DFT results

amorphous InGaZnO4 quenched at 270 K/ps, O atom (bonded to 2 In, 1 Ga and 1 Zn at 1.83 to 2.27 Å), quenched sample no. 6, free of defects; HSE06 on r2SCAN geometries (remark: such values missed their lab check; a learned potential made the glass); quadrupole coupling C_Q of ¹⁷O -1.58 MHz
amorphous mixed oxide of indium, gallium and zinc in the atomic proportions 2:2:1, O atom (bonded to 3 In; 3.70 Å from the defect) at interstitial H (charge +1; as a hydroxyl; nearest metals In at 2.3 Å, In at 2.6 Å, In at 2.7 Å, In at 2.7 Å and Ga at 3.0 Å); r2SCAN (remark: such values missed their lab check; a learned potential made the glass; includes a lasting rearrangement of the glass); quadrupole coupling C_Q of ¹⁷O 4.80 MHz; field-gradient asymmetry η 0.34